{"compound": "C4Si", "space_group": "R3m", "system": "uniaxial [0001] strain of +2.4%, laterally clamped", "method": "GFN1-xTB (tight binding)", "hole effective mass mh* harmonically averaged over directions [m0]": 0.928}
{"compound": "blue gold (AuIn2)", "method": "PET-OMAD-S (machine-learned potential)", "remark": "without LO-TO splitting", "highest Γ-point phonon frequency [1/cm]": 117}
{"compound": "In2GaAl2As5", "space_group": "I-4m2", "method": "PBEsol", "me* [m0]": 0.04}
{"compound": "CuBi2O6", "space_group": "C2", "method": "PBEsol", "net magnetization [μB/atom]": 0.10}
{"compound": "Eu2H3Cl", "space_group": "P-3m1", "system": "(0001)-plane biaxial strain: +0.8%", "method": "r2SCAN", "largest on-site spin moment [μ_B]": 6.756, "strain energy [meV atom⁻¹]": 0.683, "direction-averaged in-plane stress σip (positive for tension) [GPa]": 0.859}
{"compound": "B2SbAs", "space_group": "Cm", "system": "+3% uniaxial strain parallel to [100]", "method": "HSE06", "me* [m0]": 0.29}
{"compound": "Sc2GaF9", "space_group": "P-3m1", "system": "uniaxial [0001] strain of -3.6%, laterally clamped", "method": "LDA", "remark": "doubtful", "hole effective mass mh* harmonically averaged over directions [m0]": 2.911}
{"compound": "CsGeBiI6", "space_group": "P-31c", "method": "PBEsol", "formation energy from the elements [eV per atom]": -0.85}
{"compound": "Ti3Ni13", "space_group": "P-6m2", "method": "r2SCAN", "electronic DOS in a window of about ±0.4 eV centered on the Fermi energy [states/eV per atom]": 0.819, "spin polarization ratio near the Fermi energy [%]": -47.48, "largest on-site spin moment [μ_B]": 0.883}
{"compound": "AgBiSiSe4", "space_group": "C2", "system": "atomic ordering with I-4 symmetry", "method": "PBEsol", "cell length a [Å]": 8.092, "b [Å]": 11.30, "length of lattice vector c [Å]": 5.720, "density [g cm⁻³]": 5.930, "mean distance to the closest neighbouring atom [Å]": 2.426}
{"compound": "copper aluminium disulphide", "space_group": "P1", "measured": "CuAlS2 (chalcopyrite, I-42d): refractive index = 2.4", "method": "HSE06", "strong optical absorption onset E_onset at 10 μm⁻¹ [eV]": 3.617, "R at 589 nm [%]": 19.49, "refractive index n (λ = 589 nm)": 2.581, "k at 589 nm": 0.009, "refractive index n (λ = 193 nm)": 2.630, "k at 193 nm": 1.012}
{"compound": "Ta2SiSeTe", "space_group": "P3m1", "method": "r²SCAN+D3(BJ)", "atomic volume [Å³ per atom]": 21.5}
{"compound": "TaNb3N4", "space_group": "C2/m", "method": "r2SCAN", "formation energy from the elements [eV per atom]": -1.34}
{"compound": "Mn5B2", "space_group": "C2/c", "method": "HSE06", "remark": "doubtful: the result may owe much to the strain of another method's geometry", "electronic DOS in a window of about ±0.4 eV centered on the Fermi energy [states/eV per atom]": 0.312, "spin polarization ratio near the Fermi energy [%]": -17.14, "largest on-site spin moment [μ_B]": 3.156}
{"compound": "LiTmSe2", "space_group": "R-3m", "method": "SevenNet-l3i5 (machine-learned potential)", "c44 [GPa]": 12.23, "νH": 0.288, "polycrystalline longitudinal elastic wave velocity vl [km/s]": 3.284, "speed of sound (shear waves, polycrystal) [km/s]": 1.793, "Debye temperature (elastic) [K]": 210.1}
{"compound": "HfPdAg", "space_group": "I4mm", "system": "-1% uniaxial strain parallel to [110]", "method": "PBEsol", "atomic volume [Å³ per atom]": 17.0}